[DFT-PBE] KFeSe2 [C2/c], (001) surface, 5.2 Å film (remark: not the ground state): mean distance to the nearest neighbour = 2.539 Å, distance between the film's outermost nuclei = 3.902 Å, shortest distance between two atoms = 2.201 Å
[DFT-PBE] (001) ReP3 surface [Pnma], 7.8 Å slab: mean distance to the nearest neighbour = 2.298 Å, distance between the film's outermost nuclei = 6.406 Å, shortest distance between two atoms = 2.159 Å
[DFT-PBEsol] (100) GaInAlN3 surface [C2/m], 22.5 Å slab: mean distance to the nearest neighbour = 2.059 Å, distance between the film's outermost nuclei = 22.00 Å, shortest distance between two atoms = 1.911 Å
[DFT-PBEsol] MoCo2B4, (001) thin film, approximately 12 Å thick, with Fe on the outermost Co sites: mean distance to the nearest neighbour = 1.933 Å, height between the outermost atoms = 10.73 Å, distance from a replaced site to the nearest atom of the rest of the film = 2.017 Å
[DFT-r2SCAN] (11-20) NaNbO3 surface [R3c], 5.5 Å slab: mean distance to the nearest neighbour = 1.968 Å, distance between the film's outermost nuclei = 4.323 Å, shortest distance between two atoms = 1.775 Å
[DFT (LDA)] Hf3ZrN4 [Imm2], (100) surface, 6.2 Å film: mean distance to the nearest neighbour = 2.111 Å, distance between the film's outermost nuclei = 4.662 Å, shortest distance between two atoms = 2.041 Å
[DFT-PBEsol] (100) ZrTiGeSi3 surface [C2], 4.3 Å slab: mean distance to the nearest neighbour = 2.511 Å, distance between the film's outermost nuclei = 2.815 Å, shortest distance between two atoms = 2.438 Å
[DFT-PBE] MgZnO2 [P3m1], (11-20) surface, 9.9 Å film: mean distance to the nearest neighbour = 1.950 Å, distance between the film's outermost nuclei = 8.319 Å, shortest distance between two atoms = 1.888 Å
[DFT-PBEsol] In2NP [R3m], (11-20) surface, 5.7 Å film: mean distance to the nearest neighbour = 2.216 Å, distance between the film's outermost nuclei = 4.678 Å, shortest distance between two atoms = 2.074 Å
[DFT-PBE] (001) Fe surface [Fd-3m], 7.7 Å slab: mean distance to the nearest neighbour = 2.390 Å, distance between the film's outermost nuclei = 6.636 Å, shortest distance between two atoms = 2.188 Å
[DFT-PBE] marcasite FeS2 [Pnnm], (001) surface, 6.8 Å film (remark: doubtful): mean distance to the nearest neighbour = 2.144 Å, distance between the film's outermost nuclei = 5.171 Å, shortest distance between two atoms = 2.093 Å
[DFT-PBEsol] Si2CGe [Pmn21], (100) surface, 6.8 Å film: mean distance to the nearest neighbour = 1.975 Å, distance between the film's outermost nuclei = 6.186 Å, shortest distance between two atoms = 1.803 Å
[PBE+D3(BJ)] β-Nb3Br8, 2D slab, 2 monolayers: mean distance to the nearest neighbour = 2.621 Å, height between the outermost atoms = 10.48 Å, mean spacing of the layers = 6.457 Å
[DFT-PBE] LaNiC2 [Amm2], (010) surface, 4.6 Å film: mean distance to the nearest neighbour = 1.797 Å, distance between the film's outermost nuclei = 3.232 Å, shortest distance between two atoms = 1.355 Å
[PBE+D3(BJ)] GaS [R3m], 2D slab, 3 monolayers: mean distance to the nearest neighbour = 2.341 Å, height between the outermost atoms = 19.98 Å, mean spacing of the layers = 7.673 Å
[rVV10] C [Fmmm], 2D slab, thickness 1 layer: mean distance to the nearest neighbour = 1.426 Å, height between the outermost atoms = 0.000 Å, lattice constant a = 2.470 Å